Calculated properties

[PBE0-D3(BJ)/SMD//B3LYP-D4 with 12 explicit outer waters] [Ta(HPO4)(OH)3(H2O)2] = [Ta(HPO4)(OH)4(H2O)]⁻ + H⁺ in aqueous solution, ligand, in any protonation state: phosphate (remark: the same calculation in ωB97M-V/SMD missed its lab check; the method's mean absolute error on like measurements is 2.2 log units): −log₁₀ K_a (T = 25 °C) = 6.6